YNb2Al4 (100) (I4/mmm), 2 Al termination above YNb2 by r2SCAN meta-GGA => γ_surf 1.9 J m-2
Sc2WO6 (P4_2/mnm), tungsten-site vacancy (V_W) by HSE06 hybrid DFT => (2-/4-) thermodynamic transition level above the valence band edge 1.90 eV, (2-/4-) thermodynamic transition level below the conduction band edge 2.03 eV, (4-/6-) thermodynamic transition level above the valence band edge 2.90 eV, (4-/6-) thermodynamic transition level below the conduction band edge 1.03 eV
RbAu (Pm-3m), (100) surface, ending in half a plane of Au over Rb by r2SCAN meta-GGA => Δz of surface Au (positive away from the slab center) -0.43 Å
2H-WSe2, tungsten-site niobium next to selenium-site nitrogen (Nb_W–N_Se) by HSE06 hybrid DFT => spin magnetic moment in the 0 charge state 0 μ_B, spin magnetic moment in the -1 charge state 1 μ_B, spin magnetic moment in the -2 charge state 0 μ_B
dehydroxylated pyrophyllite (Al2Si4O11) (P-1), aluminum self-interstitial (Al_i) by r2SCAN+rVV10 with HSE06 band edges => (0/1-) thermodynamic transition level above the valence band edge 5.40 eV, (0/1-) thermodynamic transition level below the conduction band edge 0.71 eV
FrSbO3 (R-3) by r2SCAN+rVV10 => calculated energy band gap of an isolated layer 3.25 eV, calculated smallest direct gap of the isolated layer 3.47 eV, calculated monolayer bandgap with SOC 3.23 eV
Cu2MgTiS4 (I-42m), copper-site vacancy (V_Cu), in the growth limit that most favours this defect by r2SCAN with HSE06 band edges => defect formation energy of the 0 charge state for EF at the valence band edge 1.34 eV, defect formation energy of the -1 charge state for EF at the valence band edge 1.50 eV
Sr5CaAl2O8F2 (Fmm2), aluminum-site chromium (Cr_Al) by HSE06 hybrid DFT => (3+/2+) thermodynamic transition level above the valence band edge 0.06 eV, (3+/2+) thermodynamic transition level below the conduction band edge 5.93 eV, (2+/1+) thermodynamic transition level above the valence band edge 1.17 eV, (2+/1+) thermodynamic transition level below the conduction band edge 4.82 eV, (1+/0) thermodynamic transition level above the valence band edge 2.93 eV, (1+/0) thermodynamic transition level below the conduction band edge 3.06 eV
ZnIr2S4 (110) (Fd-3m), ZnIrS2 termination above S, from the bulk band edges by HSE06 hybrid DFT => ionization potential 6.0 eV
BaSrBiFeO6 (F-43m) by r2SCAN+U => calculated Eg^dir 0.58 eV, calculated band-gap energy (incl. SOC) 0.61 eV
Na2PdO2 (Immm), sodium-site magnesium (Mg_Na) by r2SCAN with HSE06 band edges (remark: further charges may be stable) => ZPL (h⁺ capture at q = 0) 2.00 eV, relaxation energy E_rel (hole capture, initial charge 0) 0.85 eV, mean phonon energy Eph for capture of a hole by the 0 charge state 55 meV, Huang–Rhys factor (lower bound) for hole capture in the 0 charge state 15.6, classical barrier ΔEb for non-radiative hole capture in the 0 charge state 0.39 eV, peak photon energy emitted if hole capture by the 0 charge state is radiative 1.15 eV
β-Ga2O3, gallium-site tin next to gallium-site iron (Sn_Ga–Fe_Ga) by HSE06 hybrid DFT (remark: shallow levels aren't counted) => maximum stable charge 1 e, lower limit of the stable charge-state range 0 e
α-quartz SiO2 (P3221), S on O's site by r2SCAN meta-GGA (remark: at or just beyond a band edge in HSE06) => (0/1-) thermodynamic transition level above the valence band edge 7.15 eV
B0.969Mo0.031P (F-43m), random alloy by r2SCAN meta-GGA => mean atomic volume 12 Å3/atom
WZ InP, indium-site zirconium (Zr_In) by r2SCAN+rVV10 with HSE06 band edges (remark: further charges may be stable) => (1+/0) thermodynamic transition level above the valence band edge 1.35 eV, (1+/0) thermodynamic transition level below the conduction band edge 0.13 eV
Sr5Zr3F22 (P21212), (011) surface, ending in 2 F over F and F, from the bulk band edges by HSE06 hybrid DFT => electron affinity (EA) 2.1 eV
Ba2CaWO6 (I4/m), tungsten-site vanadium by r2SCAN with HSE06 band edges (remark: further charges may be stable) => unpaired electron count at charge +1 0.00, unpaired electron count at charge -1 0.00, unpaired electron count at charge -2 1
In6WO12 (R-3), O vacancy, site 18f at 0.02 0.18 0.88 by r2SCAN with HSE06 band edges (remark: further charges may be stable) => unpaired electron count at charge +2 0.00, unpaired electron count at charge +1 1, unpaired electron count at charge 0 0.00
K2AlF5 (P4/mmm), (100) surface, ending in half a plane of K over 2 F by r2SCAN meta-GGA => Δz of surface K (positive away from the slab center) -0.28 Å
Fe3Ir8 (010) (C2/m), Fe3Ir8 termination above Fe3Ir8 by r2SCAN meta-GGA => site-projected magnetic moment of the outermost Fe atoms 3.34 μ_B
Ca3WO6 (R-3), Ca on W's site, site 3b at 0 0 0.5 by r2SCAN with HSE06 band edges (remark: further charges may be stable) => PL band width W(300 K) for electron capture by the -1 state 0.47 eV
Ca2BiO2(AsO4) (Cmc2_1), arsenic-site vacancy (V_As) by r2SCAN with HSE06 band edges (remark: further charges may be stable) => PL band width W(300 K) for electron capture by the -2 state 0.59 eV
Ca3MgTe4 (111) (P4/mmm), CaTe termination above MgTe, from the bulk band edges by HSE06 hybrid DFT => ionization potential 4.8 eV
orthorhombic LaYO3 (Pnma), F on O's site, site 8d at 0.19 0.57 0.69 by HSE06 hybrid DFT (remark: further charges may be stable) => (1+/1-) thermodynamic transition level above the valence band edge 5.37 eV, (1+/1-) thermodynamic transition level below the conduction band edge 0.96 eV